rhombohedral CB4Cl6O (R3m), sheared by +4.5% between the [0001] and [11-20] axes by PBEsol+D3(BJ) (remark: doubtful: the result may have an error that comes from the set-up or the analysis) -> CBM effective mass 3.04 m0
cubic Kr (krypton) (Im-3m) by WC -> CBM effective mass 0.54 m0; vs measured: Kr (solid, Fm-3m): electron mass = 0.5 m_e (from Wannier series of methyl iodide impurity, impurity absorption spectra)
orthorhombic BaGaBO4 (Pnma), at the lattice parameters of PbGaBO4 by revTPSS -> CBM effective mass 0.52 m0
monoclinic BaAl2ZrO6 (P21/c), at 2.5 gigapascals by DFT-PBEsol -> CBM effective mass 0.49 m0
trigonal Zr5SSe9 (P3m1) by DFT (LDA) (remark: doubtful: the gap is so narrow that the bands may be inverted) -> CBM effective mass 0.45 m0
monoclinic KInP2S7 (C2), at 1 gigapascals by DFT (LDA) -> CBM effective mass 0.97 m0
monoclinic Ba3Sr2PbO6 (C2), at the lattice parameters of Ba3Sr2CaO6 by DFT-r2SCAN -> CBM effective mass 0.66 m0
orthorhombic CrFCl2 (Immm), +2% (001) biaxial strain by DFT-HSE06 (remark: doubtful: the k-points may have missed a band edge, or a crossing of bands) -> CBM effective mass 1.14 m0